We ran optB88-vdW//rev-vdW-DF2 on CH3CH(CH3)OH adsorbed on Ru(0001) precovered with 1.3 dmbd per nm² (1.59 nm² cell, dmbd: 2,3-dimethylbutadiene) (remark: the same calculation in rev-vdW-DF2 missed its lab check on clean surfaces; the clean surface's cell may differ in width) and found that its change in adsorption energy relative to the clean surface (positive = weaker binding) is 0.13 eV.